Calculated properties

| compound | system | method | remark | shortest C(adsorbate)-Ti(surface) bond length [angstrom] | shortest N(adsorbate)-Ti(surface) bond length [angstrom] | shortest H(adsorbate)-Ti(surface) bond length [angstrom] | largest Δd(Si-N) on adsorption [angstrom] | largest Δd(C-N) on adsorption [angstrom] | largest Δd(C-H) on adsorption [angstrom] |
|---|---|---|---|---|---|---|---|---|---|
| SiMe2(NMe2)2 adsorbed on bare TiN(111), ending in Ti | molecular adsorbate, areal density 1.08 nm⁻² | r2SCAN+rVV10 | the slab's magnetism is unchecked; the slab's magnetism is probably much exaggerated; at best metastable, as a reacted form is lower in r2SCAN+rVV10 | 2.57 | 2.37 | 2.20 | 0.076 | 0.044 | 0.027 |